First-principles data

Calculations on the Re_Zn defect in ordered Mg0.25Zn0.75Se (P-43m, #215) (ordered alloy) with HSE06 yield a distance from the Re atom to its nearest neighbour, Se (charge 0) of 2.55 Å and a displacement of the Re atom from the lattice site (charge 0) of 0.06 Å.